DFT results

hexagonal Hf₄SnC₃ (P6₃/mmc, #194)
functional: WC
remark: doubtful: it includes the strain energy of another functional's geometry
ΔH_f: -0.99 eV per atom